Calculated properties

IrCoSi4 (R-3m), iron-for-iridium substitution (Fe_Ir), 1 of 4 replaced; DFT-PBEsol; lattice constant a: 3.839 Å; lattice constant c: 19.05 Å; mean distance from the doped site to its 8 nearest neighbours: 2.310 Å; change in volume per atom: -2.489 %